Computed values

Calculations on Rh3Pd (#123) with r2SCAN yield a DOS near EF (about ±0.2 eV) of 1.437 states/eV per atom and an average band velocity magnitude at EF of 3.672 10⁵ m/s.
With MVS, we obtain for the (11-20) surface of Ba2CuZn (R3m) (8.9 Å film) a DOS near EF (about ±0.2 eV) of 0.971 states/eV per atom.
With SOGGA, we obtain for NbRu3 (#139) a DOS near EF (about ±0.2 eV) of 1.072 states/eV per atom and an average band velocity magnitude at EF of 4.544 10⁵ m/s.
With HSE06, we obtain for Sc2IrCo (#225) a DOS near EF (about ±0.2 eV) of 0.345 states/eV per atom, a spin polarisation of the electronic states near the Fermi level of -3.64 % and a maximum spin magnetic moment on a single atom of 1.577 μB.
With optB86b-vdW, we obtain for the HfAuIn (11-20) surface (#187) (11.7 Å slab) a DOS near EF (about ±0.2 eV) of 0.772 states/eV per atom.
With r²SCAN+SOC, we obtain for triiron silicide (Fe3Si) (#194) a DOS near EF (about ±0.2 eV) of 0.534 states/eV per atom, a maximum spin magnetic moment on a single atom of 2.290 μB and a magnitude of the largest atomic orbital magnetic moment of 0.041 μB. Experimentally, Fe3Si (Cu2MnAl type, Fm-3m) has an ordered moment of 2.15 μB (for Fe, Fe II site).
Calculations on the MgTiCuIn (110) surface (#99) (4.3 Å slab) with BEEF-vdW yield a DOS near EF (about ±0.2 eV) of 0.973 states/eV per atom.
With HSE03, we obtain for a (001)-oriented slab of ZnInGa (thickness ≈ 12 Å, indices referred to the ordered cell) (remark: doubtful) a DOS near EF (about ±0.2 eV) of 0.333 states/eV per atom.
Calculations on the Ba2NiZn (11-20) surface (#160) (4.3 Å slab) with HSE06 yield a DOS near EF (about ±0.2 eV) of 0.434 states/eV per atom.
With HSE06, we obtain for TiZnBi (I4/mmm) a DOS near EF (about ±0.2 eV) of 0.423 states/eV per atom.
With r2SCAN, we obtain for MgLa2Co2 (#127) a DOS near EF (about ±0.2 eV) of 0.972 states/eV per atom.
Calculations on the (11-20) surface of Mg2NiSi (P63/mmc) (4.1 Å film) with r2SCAN yield a DOS near EF (about ±0.2 eV) of 0.478 states/eV per atom.
Calculations on the (10-10) surface of Sc3Ru3Ge2Si (P-62m) (12.0 Å film) with r²SCAN+SOC yield a DOS near EF (about ±0.2 eV) of 0.446 states/eV per atom.
Calculations on the MoAl2 (001) surface (#63) (9.2 Å slab) with SCAN+rVV10 yield a DOS near EF (about ±0.2 eV) of 0.653 states/eV per atom.
With PBEsol, we obtain for the Ag4CuIn (110) surface (#123) (4.2 Å slab) (remark: doubtful) a DOS near EF (about ±0.2 eV) of 0.478 states/eV per atom.
Calculations on the YPtPdIn (110) surface (#216) (7.1 Å slab) with PBEsol yield a DOS near EF (about ±0.2 eV) of 0.592 states/eV per atom.
With HSE06, we obtain for the PdCuSn2 (11-20) surface (#164) (8.2 Å slab) a DOS near EF (about ±0.2 eV) of 0.394 states/eV per atom.
Calculations on the BaPt4Si4 (100) surface (#87) (16.9 Å slab) with BLYP (remark: doubtful) yield a DOS near EF (about ±0.2 eV) of 0.300 states/eV per atom.
With GAM, we obtain for the (11-20) surface of beta-Nb2C (P-31m) (5.4 Å film) a DOS near EF (about ±0.2 eV) of 1.060 states/eV per atom.
With optPBE-vdW, we obtain for RhCu4Al5 (P4/m) a DOS near EF (about ±0.2 eV) of 0.240 states/eV per atom.
Calculations on the Hf2Ga2Al (100) surface (#43) (9.3 Å slab) with r2SCAN yield a DOS near EF (about ±0.2 eV) of 0.590 states/eV per atom.
Calculations on the (101) surface of americium oxychloride (AmOCl) (#129) (13.6 Å slab) with PBEsol (remark: doubtful) yield a DOS near EF (about ±0.2 eV) of 1.433 states/eV per atom and a spin polarisation of the electronic states near the Fermi level of 100 %.
Calculations on the (110) surface of LiBi (P4/mmm) (16.5 Å film) with PBEsol yield a DOS near EF (about ±0.2 eV) of 0.297 states/eV per atom.
With HSE12, we obtain for the ScAgCuIn (110) surface (#216) (9.2 Å slab) a DOS near EF (about ±0.2 eV) of 0.314 states/eV per atom.